Simulation summary

compound & space group & case & method & remark & result \\
\hline
WSiC$_{2}$ & P6$_{3}$mc, hexagonal & - & r2SCAN meta-GGA & - & density of states within about 0.2 eV of the Fermi energy 0.328 states/eV per atom \\
Sn$_{2}$Pb$_{5}$Si & P3m1, trigonal & - & WC & - & density of states within about 0.2 eV of the Fermi energy 0.283 states/eV per atom \\
ZrAgGa2 & P4/mmm & - & rev-vdW-DF2 & - & density of states within about 0.2 eV of the Fermi energy 0.366 states/eV per atom; ⟨v$_{F}$⟩ 6.192 10⁵ m/s \\
MnNi$_{2}$Al$_{3}$ & P4/mmm, tetragonal & - & r2SCAN+SOC & - & density of states within about 0.2 eV of the Fermi energy 0.465 states/eV per atom; max. atomic spin moment m$_{s}$ 2.732 μB; maximum absolute site-resolved orbital moment m$_{orb}$ 0.014 μB \\
PtAlO2 & R-3m & - & rVV10 & - & density of states within about 0.2 eV of the Fermi energy 0.158 states/eV per atom; ⟨v$_{F}$⟩ 7.031 10⁵ m/s \\
In$_{3}$RhGa$_{2}$ & Immm, orthorhombic & - & MS-PBEl & - & density of states within about 0.2 eV of the Fermi energy 0.411 states/eV per atom \\
CdLa$_{2}$ & Cmcm, orthorhombic & - & HSEsol & - & density of states within about 0.2 eV of the Fermi energy 0.878 states/eV per atom \\
Au3Cu & Pm-3m & -2% biaxial strain in the (110) plane & DFT (PBEsol) & doubtful: the k-mesh, or the interpolation on it, may be too coarse & density of states within about 0.2 eV of the Fermi energy 0.280 states/eV per atom; ⟨v$_{F}$⟩ 8.673 10⁵ m/s \\